## near-interfacial V_O defect with one Se atom added, a-Al2O3 on a-InGaZnO4, 0.6 Å into the amorphous Al2O3 from interface 1
HSE results
remark: one site in one model; the passivant doesn't stay bonded at the defect; includes a wider rearrangement of the stack; its depth differs with its charge; this method missed its lab check
transition level above valence band of amorphous InGaZnO4 (+4/+2): 1.66 eV